Simulation summary

Q: What does TASK on r2SCAN geometries give for Hf-doped ZnO (P63mc, 6.25% of Zn sites substituted, 2.6×10²¹ cm⁻³) (non-SOC calculation, ordered array of neutral impurities, host at its undoped r2SCAN lattice constants) (remark: not checked against measurements)?
A: The dopant scattering potential for electrons (rms matrix element times cell volume, between states 0.60 Å⁻¹ apart and 1.05 eV from the band edge) is 33 eV Å³.

Q: What does HSE06 on r2SCAN geometries give for an ordered alloy with sulfur at a site fraction x = 1/8 on the phosphorus sublattice of InP (F$\bar{4}$3m) (F$\bar{4}$3m In$_8$P$_7$S cell, zero net charge, (111)[11$\bar{2}$] shear deformation with all other strains free to relax) (remark: not checked against measurements; a rough estimate, from a coarse k-mesh; another distortion may set in much earlier; earlier instabilities weren't tested)?
A: The ideal shear strength (estimated at r2SCAN's peak strain) is 3.37 GPa.

Task: estimate the r2SCAN+rVV10 result for a free-standing (-201) film of 4 cation layers cut from β (C2/m) Ga2O3 (indexed on a 12.2 × 3.0 × 5.8 Å cell, bare) (remark: not checked against measurements; the film left that phase as it relaxed, and what it became depends on the search).
Answer: excess stress per face along the cell's 3.04 Å edge (positive if tensile) -2.81 N/m, excess stress per face perpendicular to the cell's 3.04 Å edge (positive if tensile) -2.34 N/m and magnitude of the shear excess stress per face along the cell's 3.04 Å edge 0.01 N/m

Task: estimate the DD-PBE0 result for N on O's site in amorphous Ga-Zn oxide (Ga:Zn = 5:1) (at an O site originally bonded to Ga at 1.83 Å, Ga at 1.86 Å, Ga at 1.93 Å) (remark: a learned potential made the glass; not checked against measurements, and a related check on crystals missed; a single hole may be bound too weakly; one site in one model; includes a lasting rearrangement of the glass).
Answer: transition level below conduction band (0/-1) 1.84 eV and transition level above valence band (0/-1) 2.85 eV